Simulation summary

crystal; space group; case; theory; remark; result
wurtzite AlN; P63mc; Os on Al's site, net spin 2 μB at charge +3 and 1 μB at charge +2; HSE; such barriers missed their lab check, and real ones can be far lower; "classical barrier for hole capture at charge state +2 (configuration-coordinate diagram) 0.01 eV; hole capture barrier from Marcus theory (initial charge state +2) 0.01 eV"
RhSi (rhodium silicide); Pnma; self-supporting film (orientation (001), thickness 1.91 nm), 24 atomic layers, both faces Si-terminated and cut 0.93 Å above the next Rh layer, 300 K, current along [100]; RPBE on rescaled r²SCAN geometries; not checked against measurements; "G_ball/W 3.03 G₀/nm; Sharvin conductance per unit cross section GSh/A 0.121 ×10¹⁵ S/m²; specific ballistic conductance (G/A) divided by its bulk value 1.05; electrical conductivity normalized to the bulk value for the same constant relaxation time 1.03"
polar orthorhombic (Pca21) HfO2 with In on 6.25% of the cation sites and compensating vacancies on 1.56% of the O sites; -; (111) film at +2% biaxial strain, one quasi-random Hf30In2O63 cell, uniform polarization reversal through the tetragonal structure; HSE06 on r²SCAN+rVV10 geometries; "not checked against measurements; the tetragonal structure is distorted"; ferroelectric switching barrier 49.3 meV per formula unit
a-In–Ga–Zn–O with cation ratio In:Ga:Zn = 2:1:3; -; "In atom (with a share of the trapped electrons; neighbours O at 2.16, 2.17, 2.25, 2.26 and 2.61 Å; nearest metal Zn at 2.62 Å; 2.06 Å from the defect) at an O vacancy (charge 0; the missing O was bonded to 2 In and 1 Zn; nearest metals Zn at 1.3 Å, In at 2.1 Å, In at 2.2 Å, Ga at 2.9 Å and Ga at 3.0 Å)"; HSE06 on r²SCAN geometries; "such values missed their lab check, which had only other elements; a learned potential made the glass"; "¹¹⁵In NQCC (C_Q) 277 MHz; quadrupolar asymmetry 0.74"
Ta2C (tantalum hemicarbide); P-3m1; Ca incorporated on the Ta sublattice, rich limits set by the pure elements or spontaneous vacancies, ignoring other compounds; optB86b-vdW on r²SCAN geometries; not checked against measurements; "defect formation energy of dissolved Ca, Ta-rich chemical potentials, bulk Ca reference 3.31 eV; defect formation energy of dissolved Ca, C-rich chemical potentials, bulk Ca reference 2.32 eV"
amorphous In-Ga oxide (In:Ga = 1:2); -; "O atom (neighbours Ga at 1.78 Å (which has 4 O), In at 2.11 Å (5 O), In at 2.15 Å (6 O); 2.78 Å from the defect) at an O vacancy holding one H (charge +1; as H on metal; the missing O was bonded to 3 Ga; nearest metals Ga at 1.6 Å, Ga at 2.8 Å, Ga at 2.9 Å, In at 3.1 Å and Ga at 3.5 Å)"; HSE06 ΔSCF on r²SCAN geometries; "not checked against measurements; a learned potential made the glass; without the cell's charged background, about 0.2 eV higher per unit of positive charge"; O 1s core-level binding energy shift relative to the O average in the defect-free film -0.65 eV
N_O defect near the interface between amorphous Al2O3 and the amorphous InGa3Zn2O8 beneath it; -; 6.3 Å into the amorphous InGa3Zn2O8 from interface 1, at a site bonded to 1 Ga + 2 In + 1 Zn; HSE; one site in one model; "net magnetic moment (spin only) in charge state 0 1 μ_B; N–Ga bond length, the shortest bond of the N atom, in charge state 0 2.051 Å; IAO charge of the N atom, charge state 0 -0.79 e; Hirshfeld spin population of the most spin-polarized atom, N, charge state 0 0.70 μ_B"
a-Ga-Zn-O (cation ratio Ga:Zn = 1:5); -; "Zn atom (with a share of the trapped electrons; neighbours O at 1.95, 2.10 and 2.12 Å; nearest metal Zn at 2.51 Å; 2.79 Å from the defect) at interstitial H (charge -1; as a hydroxyl; nearest metals Zn at 2.4 Å, Zn at 2.4 Å, Zn at 2.5 Å, Ga at 2.6 Å and Zn at 2.8 Å)"; HSE06 on r²SCAN geometries; "such values missed their lab check; a learned potential made the glass; metals trap two of the electrons, and in HSE06 such forms are almost never as stable as charge +1"; "⁶⁷Zn C_Q 19.7 MHz; quadrupolar asymmetry 0.46"
4H-SiC; P63mc; Al on Si's site next to a vacancy of Si, on the hexagonal site of Si and the quasi-cubic site of Si, net spin 1 μB at charge 0 and 2 μB at charge -1, in a metastable form at charge 0; HISS; "the same atoms are lower as another defect; may be a broken-symmetry spin state; the spin is unsure; the pair isn't bound at some charges; such values missed their lab check"; "E_rel (q = 0, from the q = -1 geometry) 0.39 eV; Huang–Rhys S of the final charge state 0 after a vertical transition at the geometry of charge state -1 6.4; effective phonon energy ħΩ in charge state 0, along the 0/-1 configuration coordinate 52 meV; E_rel (q = -1, from the q = 0 geometry) 0.43 eV; Huang–Rhys S of the final charge state -1 after a vertical transition at the geometry of charge state 0 7.3; effective phonon energy ħΩ in charge state -1, along the 0/-1 configuration coordinate 52 meV"
reactant complex of the gas-phase silylation Cu(acac)2 + SiH2Cl2 → Cu(SiHCl2)(acac) + Hacac; -; "doublet; Hacac: acetylacetone (enol), acac: acetylacetonate"; ωB97X-D3(BJ); -; "H-O bond distance (bond that forms during the reaction) 2.69 Å; Mayer bond order of the H–O bond formed in the reaction 0.00"
As_Si at the N_2O≡Si• dangling-bond site near the Si4O5N2/Si(001) interface; -; 1.9 Å into the amorphous Si4O5N2 from interface 1; r²SCAN; "one site in one model; not checked against measurements"; passivation reaction energy (negative if exothermic) exchanging atoms with grey As and Si (Fermi level at mid-gap of Si) 1.76 eV
AlInSeTe2 monolayer (α-In2Se3 type, Te-Al-Se-In-Te bottom to top); -; the polar form is the one with its fourfold metal below, uniform polarization reversal at fixed lattice; GGA-PBEsol; "not checked against measurements; the gap closes away from the polar form, so it's sensitive to the k-mesh"; "barrier for switching out of the polar form 222.06 meV per 5-atom cell; reverse switching barrier (reversed → polar) 106.94 meV per 5-atom cell"